Simulation summary

| Compound | Method | Remark | Adsorption energy from the free atom (negative if bound) [eV] |
|---|---|---|---|
| a single Cu adatom on Cu(100) with Cr in a quarter of its top layer | PBEsol | the same calculation in r2SCAN+rVV10 missed its lab check on metal adatoms; the added element's arrangement is assumed | -3.435 |